(101̄1) PdNi₂ surface (P3̄m1), 8.8 Å thin film by r²SCAN -> calculated VBM–CBM gap 0.0 eV
(101̄1) Nb₆Mn₇ surface (R3̄m), 8.2 Å thin film by PET-OMat-S (machine-learned potential) -> γ_surf 2.7 J/m²
CrRuIr6 (P4/mmm), Ag substituting for Ru, 1 in 4 by r2SCAN-L (remark: doubtful) -> total magnetic moment per cell 5.562 μ_B
Sc₃Si₅ (P31m), V_Si⁰ center (3-fold site), 24-atom supercell by AM05 -> density of electronic states g(E) within roughly 0.4 eV on either side of the Fermi level 0.415 states/eV per atom
Rb2N3I (P4/mbm), (100) surface, 15.5 Å film by HSE -> electron affinity 1.1 eV
NbW₃ (Immm) by HSE (remark: doubtful: the average over energy may be far from the value at the Fermi level itself, and can even change the other way) -> density of electronic states g(E) within roughly 0.4 eV on either side of the Fermi level 0.340 states/eV per atom
Ga₇As₅Sb₂ (Imm2), V_As⁰ center (site 1 of 3), 28-atom supercell by HSE -> calculated E_LUMO − E_HOMO 0.000 eV
ZrV₂SnSe₈ (C2), two-dimensional (2D) nanosheet, layer count 2 by HSE06+D3(BJ) -> electron affinity 5.4 eV
Zn₃Al₂Se₆ (R3) by LDA -> calculated largest energy gap near the Fermi level 1.599 eV, calculated E_LUMO − E_HOMO 1.599 eV
(112̄0) LiErS₂ surface (R3̄m), 3.9 Å thin film by GGA-PBEsol -> maximum local spin moment 2.745 μ_B
NbMo2Se4Te2 (Cm) by PET-OMAD-S (machine-learned potential) (remark: doubtful: it includes the strain energy of another functional's geometry) -> ΔEf -0.6 eV/atom
lithium hexafluorotitanate (Li₂TiF₆) (P3̄1m) by GGA-PBEsol -> incompressibility 61 GPa
Hf₂RePt (Cmmm) by r²SCAN -> density of electronic states g(E) within roughly 0.4 eV on either side of the Fermi level 0.461 states/eV per atom, Voigt–Reuss–Hill shear modulus 84.12 GPa, E_VRH 222.2 GPa, ν (Hill average) 0.321, aggregate compressional wave velocity VP 4.290 km s⁻¹, transverse elastic wave velocity in the polycrystal 2.205 km s⁻¹
Ca₄MgIn₃ (R3̄m), Ge_In center (14-fold site), 1/12 substitution by PET-OMat-S (machine-learned potential) -> ΔE_sub -0.1 eV
TiSnSe₂Te₂ (P2/m) by rVV10 -> density of electronic states g(E) within roughly 0.4 eV on either side of the Fermi level 0.562 states/eV per atom
SrPtIn (P6̄2m) by GGA-PBEsol (remark: without LO-TO splitting) -> highest optical phonon frequency at Γ 153 1/cm
(010) NbVMo₂B₄ surface (Amm2), 4.7 Å thin film by HSE -> electron work function 4.1 eV
PbFCl-type calcium hydride chloride, Y_Ca center, 1/8 substitution by GGA-PBEsol (remark: doubtful: the moment doesn't fit the electron count, so bands are partly filled on this k-mesh) -> total magnetic moment per cell 0.778 μ_B, maximum local spin moment 0.154 μ_B
In3GaAlSb5 (Imm2), neutral Ga-on-Sb antisite (site 3 of 5), 30-atom cell, from the pure elements by GGA-PBEsol -> formation energy E_f 1.2 eV
Mg₂HfSnO₆ (R3), Lu_Hf center, 1/4 substitution by r²SCAN (remark: doubtful) -> ΔE_sub 3.2 eV
(112̄0) KLiTlSb surface (R3m), 7.1 Å thin film by HSE12 -> electron affinity 3.0 eV
In₂GaTe₃ (P3̄m1) by r²SCAN (remark: doubtful) -> density of electronic states g(E) within roughly 0.4 eV on either side of the Fermi level 0.426 states/eV per atom
TaAsO5 (P4/n), (100) surface, 10.0 Å film by GGA-PBEsol -> ionization energy 7.7 eV
YRh₃P (I4mm), V_Rh⁰ center (12-fold site), 25-atom supercell by r²SCAN -> largest displacement of a host atom 0.067 Å
Hf₄RuRh₃ (I4/mmm) by HSE (remark: doubtful: it includes the strain energy of another functional's geometry) -> ΔEf -1.0 eV/atom
Pb₇Se₆Te (P1̄), V_Se⁰ center (site 2 of 3), 28-atom supercell by TPSS -> calculated largest energy gap near the Fermi level 0.334 eV, calculated E_LUMO − E_HOMO 0.334 eV
ZnCdTe₂ (R3m), In_Zn center, 1/7 substitution by GGA-PBEsol (remark: doubtful) -> total magnetic moment per cell 0.235 μ_B, maximum local spin moment 0.030 μ_B
Mg₄ZnS₃Se₂ (Cm) by r²SCAN -> ΔEf -1.4 eV/atom
MgCd2SeTe2 (P3m1), neutral H interstitial, 36-atom cell, from the pure elements by HSE (remark: doubtful: it includes the strain energy of another functional's geometry) -> formation energy E_f 1.9 eV
gamma-gallium monoselenide (R3m), Na_Ga center (site 1 of 2), 1/14 substitution by r2SCAN+rVV10 -> ΔE_sub 0.5 eV
Cs4HgP2 (R-3m), (11-20) surface, 6.1 Å film by GGA-PBEsol -> ionization energy 1.7 eV
PbSi₄ (Imm2) by r²SCAN -> density of electronic states g(E) within roughly 0.4 eV on either side of the Fermi level 0.079 states/eV per atom